{"compound": "GaAlNp", "space_group": "No. 191", "system": "+1.2% isotropic strain within the (0001) plane", "method": "HISS", "remark": "doubtful: the cells may be in different spin or electronic states, so their differences needn't come from the stated change", "total magnetic moment per atom [μB/atom]": 1.42}
{"compound": "V2ZrO6", "space_group": "No. 8", "system": "ferromagnetic alignment", "method": "r²SCAN-L", "total magnetic moment per atom [μB/atom]": 0.22}
{"compound": "Pd3CoHf8", "space_group": "No. 123", "method": "GGA-PBEsol", "total magnetic moment per atom [μB/atom]": 0.03}
{"compound": "TiNi6Ge6", "space_group": "P6/mmm", "method": "HSE", "total magnetic moment per atom [μB/atom]": 0.25}